Computed values

When the etch step (*Ge)2(*GeH)SiF + HF(g) → (*Ge)(*GeH)SiF2 + *GeH (HF breaking the Si-Ge back bond; Ge in place of three of the site's Si neighbours) on silicon (100)-(2×1) with a single hydrogen on each dimer atom (1.18 nm² slab cell) is calculated with HSE06-D3(BJ)//r2SCAN+rVV10 (remark: not checked against measurements), the adsorption energy before reaction (negative if bound) is -0.31 eV and the ΔE_rxn (separated reactants → product) is -0.53 eV.
When the reaction O-H* + Ru(EtCp)(dmpd) → O-Ru(dmpd)* + EtCpH (first ligand exchange; dmpd = 2,4-dimethylpentadienyl) on low-cristobalite SiO2(101) with 4.9 single silanol groups per square nanometre (in-plane supercell area 1.63 nm²) is calculated with ωB97M-V//r2SCAN+rVV10 (remark: not checked against measurements), the adsorption energy before reaction (negative if bound) is -1.16 eV, the reaction energy from separated reactants to separated products is 1.72 eV, the overall reaction energy at the best site found, separated reactants to separated products is 1.27 eV, the energy change from separated reactants to products still adsorbed on the surface is 0.06 eV and the desorption energy E_des (gaseous product) is 1.66 eV.